Simulation summary

Q: What does r2SCAN+rVV10 give for WMoO5 (space group Pc)?
A: The cell volume per atom is 11.8 Å3/atom.